First-principles data

At the transition-state theory on HSE06-D3(BJ)//r2SCAN+rVV10 with a ωB97M-V cluster correction level, the reaction O-MoCl3(OH)* + H2O → O-MoCl2(OH)2* + HCl (co-reactant's ligand exchange; following O-H* + MoCl5 → O-MoCl4* + HCl and then O-MoCl4* + H2O → O-MoCl3(OH)* + HCl; the grafted Mo is bonded to one O of the surface) on alpha-cristobalite SiO2 (101) surface, single silanol coverage 4.9 /nm² (1.63 nm² cell) (remark: r2SCAN+rVV10 missed its lab check on barriers; the products lie above the transition state) shows a log10 of the rate of crossing the barrier in s⁻¹ (from the gas at 1 Torr, per free site, 200 °C) of 2.2, a log10 of the rate of crossing the barrier in s⁻¹ (from the gas at 1 Torr, per free site, 300 °C) of 2.0, a log10 of the rate of crossing the barrier in s⁻¹ (from the gas at 1 Torr, per free site, 400 °C) of 1.9, a log10 of the rate constant of crossing the barrier in s⁻¹ (from the adsorbed state, 100 °C) of -0.1, a log10 of the rate constant of crossing the barrier in s⁻¹ (from the adsorbed state, 200 °C) of 2.4 and a log10 of the rate constant of crossing the barrier in s⁻¹ (from the adsorbed state, 300 °C) of 4.0.
According to transition-state theory on HSE06-D3(BJ)//r2SCAN+rVV10 with a ωB97M-V cluster correction, the reaction SiH4(g) → SiH3* + H* (dissociative adsorption) at the two atoms of one dimer (bare Si and bare Si) on otherwise bromine-covered silicon (001)-(2×1) surface (2.36 nm² cell) (remark: r2SCAN+rVV10 missed its lab check on barriers) has a log10 of the rate of crossing the barrier in s⁻¹ (from the gas at 1 Torr, per free site, 400 °C) of 4.1, a log10 of the rate of crossing the barrier in s⁻¹ (from the gas at 1 Torr, per free site, 600 °C) of 3.8, a log10 of the rate of crossing the barrier in s⁻¹ (from the gas at 1 Torr, per free site, 800 °C) of 3.7, a log10 of the rate of crossing the barrier in s⁻¹ (from the gas at 1 Torr, per free site, 1000 °C) of 3.6, a log10 of the rate constant of crossing the barrier in s⁻¹ (from the adsorbed state, 400 °C) of 9.7 and a log10 of the rate constant of crossing the barrier in s⁻¹ (from the adsorbed state, 600 °C) of 10.3.
According to transition-state theory on HSE06-D3(BJ)//r2SCAN+rVV10, the etch step (*Ge)2(*GeH)SiH + HCl(g) → (*Ge)2SiHCl + *GeH2 (HCl breaking the Si-Ge dimer bond) on Si0.5Ge0.5(100)-(2×1), with one H on each dimer atom (at a site where one Si atom starts bonded to H at 1.49, Ge at 2.38, Ge at 2.39, Ge at 2.44 Å, 1.22 nm² cell) (remark: r2SCAN+rVV10 missed its lab check on barriers; one random arrangement of the alloy) has a log10 of the rate of crossing the barrier in s⁻¹ (from the gas at 1 Torr, per free site, 25 °C) of -17.8, a log10 of the rate of crossing the barrier in s⁻¹ (from the gas at 1 Torr, per free site, 250 °C) of -8.8, a log10 of the rate of crossing the barrier in s⁻¹ (from the gas at 1 Torr, per free site, 600 °C) of -3.8, a log10 of the rate constant of crossing the barrier in s⁻¹ (from the adsorbed state, 25 °C) of -12.2 and a log10 of the rate constant of crossing the barrier in s⁻¹ (from the adsorbed state, 250 °C) of -2.3.
According to transition-state theory on r2SCAN+rVV10, the etch step (*N)SiF3 + HCOOH(g) → *NH + SiF3(OCHO)(g) (HCOOH breaking the last Si-N back bond; once the site has reacted with 2 HF) on (0001) surface of β-Si3N4 with 6.0 NH2 nm⁻² and 6.0 NH nm⁻² (1.50 nm² cell) (remark: this method missed its lab check on barriers) has a log10 of the rate of crossing the barrier in s⁻¹ (from the gas at 1 Torr, per free site, 250 °C) of -1.1, a log10 of the rate of crossing the barrier in s⁻¹ (from the gas at 1 Torr, per free site, 600 °C) of -0.5, a log10 of the rate constant of crossing the barrier in s⁻¹ (from the adsorbed state, 25 °C) of -3.1, a log10 of the rate constant of crossing the barrier in s⁻¹ (from the adsorbed state, 250 °C) of 3.0 and a log10 of the rate constant of crossing the barrier in s⁻¹ (from the adsorbed state, 600 °C) of 6.2.
According to transition-state theory on HSE06-D3(BJ)//r2SCAN+rVV10 with a ωB97M-V cluster correction, the etch step (*Ge)2(*GeH)GeH + HBr(g) → (*Ge)2GeHBr + *GeH2 (HBr breaking the Ge-Ge dimer bond) on Ge(100)-(2×1), with one H on each dimer atom (1.28 nm² cell) (remark: r2SCAN+rVV10 missed its lab check on barriers; a lower path may exist) has a log10 of the rate of crossing the barrier in s⁻¹ (from the gas at 1 Torr, per free site, 25 °C) of -17.5, a log10 of the rate of crossing the barrier in s⁻¹ (from the gas at 1 Torr, per free site, 250 °C) of -8.6, a log10 of the rate of crossing the barrier in s⁻¹ (from the gas at 1 Torr, per free site, 600 °C) of -3.8, a log10 of the rate constant of crossing the barrier in s⁻¹ (from the adsorbed state, 25 °C) of -10.7 and a log10 of the rate constant of crossing the barrier in s⁻¹ (from the adsorbed state, 250 °C) of -0.9.
According to transition-state theory on RPBE//r2SCAN+rVV10, the reaction H2(g) + Cl* → H* + HCl(g) (exchange with a surface group; the two bonds swap partners) at a surface Sn atom next to Ge on Cl-covered Ge(001)-2×1 (2.56 nm² cell) (remark: not checked against measurements) has a log10 of the rate of crossing the barrier in s⁻¹ (from the gas at 1 Torr, per free site, 300 °C) of -11.1, a log10 of the rate of crossing the barrier in s⁻¹ (from the gas at 1 Torr, per free site, 400 °C) of -8.8 and a log10 of the rate of crossing the barrier in s⁻¹ (from the gas at 1 Torr, per free site, 500 °C) of -7.2.